We ran r2SCANh on Y3AlO6 (space group Cmc2_1, No. 36) and found that its computed smallest direct band-gap energy Eg,dir is 6.10 eV, its bandgap calculated with spin–orbit coupling (SOC) is 5.96 eV, its volumetric mass density is 4.99 g/cm^3 and its signed distance to the hull of all other phases (positive above) is 17 meV/atom.
We ran hybrid DFT (HSE06) on Pr2NBr2F (space group Ibam, No. 72) (remark: 4f levels left out) and found that its computed smallest direct band-gap energy Eg,dir is 3.55 eV.
When Ga2Si2O7 (space group P21/c) is calculated with DFT (r2SCAN), the computed smallest direct band-gap energy Eg,dir is 4.61 eV.
When LiGe2Te3 (space group C2/m, No. 12) is calculated with hybrid DFT (HSE06), the computed smallest direct band-gap energy Eg,dir is 1.36 eV.
When ordered Mg0.5Hg0.25Zn0.25Se (space group I-42m, No. 121) is calculated with hybrid DFT (HSE06), the computed smallest direct band-gap energy Eg,dir is 2.09 eV, the bandgap calculated with spin–orbit coupling (SOC) is 1.96 eV, the volumetric mass density is 5.00 g/cm^3 and the signed distance to the hull of all other phases (positive above) is 11 meV/atom.
We ran r2SCANh on LiBiO3 (space group Pccn, No. 56) and found that its computed smallest direct band-gap energy Eg,dir is 1.53 eV, its bandgap calculated with spin–orbit coupling (SOC) is 1.57 eV, its volumetric mass density is 7.58 g/cm^3 and its signed distance to the hull of all other phases (positive above) is 2 meV/atom. Experiment gives it an optical gap of 1.63 eV (diffuse reflectance) and an optical gap of 1.7 eV (diffuse reflectance).
When Ca2HfO4 (space group Pbam) is calculated with r2SCAN0, the computed smallest direct band-gap energy Eg,dir is 6.58 eV, the volumetric mass density is 5.89 g/cm^3 and the signed distance to the hull of all other phases (positive above) is 2 meV/atom.
When RhSbSe (space group P2_13, No. 198) is calculated with hybrid DFT (HSE06), the computed smallest direct band-gap energy Eg,dir is 1.53 eV.
We ran hybrid DFT (HSE06) on CaLaFeTaO6 (space group Pc) and found that its computed smallest direct band-gap energy Eg,dir is 3.06 eV and its bandgap calculated with spin–orbit coupling (SOC) is 2.89 eV.
When TlLaS2 (space group R-3m, No. 166) is calculated with hybrid DFT (HSE06), the computed smallest direct band-gap energy Eg,dir is 3.19 eV.
We ran hybrid DFT (HSE06) on TiOSe (space group P2_13, No. 198) and found that its computed smallest direct band-gap energy Eg,dir is 2.39 eV and its bandgap calculated with spin–orbit coupling (SOC) is 1.81 eV.
We ran r2SCAN+U on CsTiVF6 (space group Imma, No. 74) and found that its computed smallest direct band-gap energy Eg,dir is 0.70 eV and its bandgap calculated with spin–orbit coupling (SOC) is 0.64 eV.
When Cs2PdCl6 (space group Fm-3m) is calculated with hybrid DFT (HSE06), the computed smallest direct band-gap energy Eg,dir is 2.50 eV.
We ran hybrid DFT (HSE06) on KGe2N3 (space group Cmc2_1, No. 36) and found that its computed smallest direct band-gap energy Eg,dir is 3.29 eV, its volumetric mass density is 4.81 g/cm^3 and its signed distance to the hull of all other phases (positive above) is -43 meV/atom.
When KSc(CO3)2 (space group R-3, No. 148) is calculated with hybrid DFT (HSE06), the computed smallest direct band-gap energy Eg,dir is 5.80 eV.
When scheelite-type SmAsO4 is calculated with hybrid DFT (HSE06) (remark: 4f levels left out), the computed smallest direct band-gap energy Eg,dir is 6.17 eV and the bandgap calculated with spin–orbit coupling (SOC) is 6.15 eV.